Calculations on a neutral carbon interstitial defect (C_i) in TiRuO3 (No. 148) (calculated in a cell of 40 atoms) with r²SCAN yield a max. displacement of host atoms of 0.799 Å.